Simulation summary

Q: What does DFT (r2SCAN) give for FrInO2 (I-42d, #122) (+2% uniaxial strain along [100], other dimensions held)?
A: The mean nearest-neighbor separation is 2.340 angstrom, the minimum first-shell coordination distance d_min of O is 2.064 angstrom and the distance from O to its farthest first-shell neighbor is 2.071 angstrom.

Q: What does DFT (PBEsol) give for F6NiRh (R-3, #148) (remark: without LO-TO splitting)?
A: The top zone-centre optical mode is 559 1/cm.